When the (310) surface of IrBe in Pm-3m is calculated with DFT (r2SCAN), the E_vac − EF is 4.73 eV.
When the (110) surface of LiRu2Al3 in Cmmm is calculated with r2SCAN+rVV10, the E_vac − EF is 2.34 eV.